Simulation summary

Lu2TlFrSe4 (space group R-3m) by HSEsol => calculated band gap 1.91 eV
BaNaI3 (space group Cmcm) by HSE => calculated min. direct gap 4.51 eV
Mg2VO3 (space group Imm2), element: V by PBEsol+U+V (U and V by linear response) => highest PBEsol+U+V on-site magnetic moment 2.22 μB
K4V2O7 (potassium pyrovanadate) (space group C2/m) by r²SCAN => volume per atom 18.8 Å³ per atom
AlNaK2P2 (space group Ibam) by r2SCANh => total magnetic moment per atom 0.00 μB/atom
GeSi2O6 (space group C2) by GGA-PBE => volume per atom 13.6 Å³ per atom
AlInAs2 (space group R3m) by HSE => calculated band gap 1.32 eV
SrNi3P3 (space group Pm-3n) by r²SCAN => total magnetic moment per atom 0.00 μB/atom
BaSeF6 (space group R-3m) by r2SCAN+rVV10 => ρ 4.70 g/cm3, ΔE vs. competing phases 40 meV per atom, cohesion energy 4.00 eV/atom
Li5Cr8Mo3O19 (space group P1) by r2SCAN+U (remark: the magnetic order is undecided) => total magnetic moment per atom 0.26 μB/atom
Ga3Cu5La (space group Cmcm) by r²SCAN => volume per atom 16.2 Å³ per atom
Ba3P14 (space group C2) by r2SCAN+rVV10 => ρ 3.19 g/cm3, ΔE vs. competing phases 26 meV per atom, cohesion energy 3.91 eV/atom
Bi4CuPd5 (space group Pmm2), spin-restricted by r²SCAN => ρ 11.85 g/cm3, cohesion energy 3.53 eV/atom, D(EF) 0.421 per eV per atom
VLiF3 (space group Pmn21) by r2SCAN+U => calculated min. direct gap 2.91 eV
Na2Mn2OS2 (space group I4/mmm) by r²SCAN => total magnetic moment per atom 0.00 μB/atom
ZrMgCu2O4 (space group C2/m) by r2SCANh => volume per atom 12.6 Å³ per atom